{"formula": "rhombohedral AgCl8Fe2Tl", "sg": "R-3", "xc": "r²SCAN+U+rVV10", "zz component of the Tl electric-field-gradient tensor in its principal axis system [×10²¹ V/m²]": -2.37, "asymmetry parameter of the electric field gradient at Tl": 0.03, "zz component of the Ag electric-field-gradient tensor in its principal axis system [×10²¹ V/m²]": -0.86, "asymmetry parameter of the electric field gradient at Ag": 0.01, "zz component of the Fe electric-field-gradient tensor in its principal axis system [×10²¹ V/m²]": 0.57, "asymmetry parameter of the electric field gradient at Fe": 0.01}
{"formula": "monoclinic F9FrTi3", "sg": "C2/m", "xc": "r²SCAN+U", "zz component of the Fr electric-field-gradient tensor in its principal axis system [×10²¹ V/m²]": 9.53, "asymmetry parameter of the electric field gradient at Fr": 0.26}